compound & system & theory & remark & result \\
\hline
acac-covered NiAl(110) with Al/Ni termination & 0.94 nm² cell, acac: acetylacetonate & RPBE//rev-vdW-DF2 & not checked against measurements & average formation energy per adsorbate at a coverage of 1.1 nm⁻², relative to gas-phase CH4, H2O and H2 5.82 eV; average formation energy per adsorbate at a coverage of 2.1 nm⁻², relative to gas-phase CH4, H2O and H2 5.94 eV; average formation energy per adsorbate at a coverage of 3.2 nm⁻², relative to gas-phase CH4, H2O and H2 6.37 eV; average formation energy per adsorbate at a coverage of 4.3 nm⁻², relative to gas-phase CH4, H2O and H2 7.27 eV \\
adlayer of atomic N on N-terminated ε-TaN(10-11) & lateral cell area: 1.12 nm² & optB88-vdW//rev-vdW-DF2 & not checked against measurements; lies above a mixture of thinner and denser layers in rev-vdW-DF2 & average formation energy per adsorbate at a coverage of 5.4 nm⁻², relative to gas-phase N2 -0.81 eV \\